Computed values

BaAg₂TiTeS₂Se in P1 by GGA-PBEsol => CBM effective mass 1.36 m_0
alpha-nitrogen in Pa-3, -2.4% axial strain in the [110] direction by TASK => CBM effective mass 2.24 m_0
C₁₈H₄F₄N₄S₄ in P-1, at a pressure of 1.5 GPa by HISS (remark: doubtful) => CBM effective mass 1.75 m_0
C₆H₁₀Cl₄N₄Pd in P-1 by optB88-vdW (remark: doubtful) => CBM effective mass 2.32 m_0
C₅FeO₅ in C2/c, under biaxial strain of -1% in the (001) plane by r2SCAN+D3(BJ) => CBM effective mass 3.91 m_0
BaSr₂Mg₃O₆ in C2, applied [100]–[010] shear of +1.5% by r²SCAN => CBM effective mass 0.42 m_0
Na2H4InO4Cl in P4/nmm by HSE => CBM effective mass 0.47 m_0
CsPCl₆ in F-43m by LDA => CBM effective mass 0.50 m_0